Within ωB97X-D3(BJ), an intermediate along the protonolysis pathway PtF6(g) + HBr(g) → PtBrF5(g) + HF(g) (triplet, whose only reacting bonds are the old Pt-F and the new H-F) is found to have a net spin population on the first reactant's atoms of 0.52.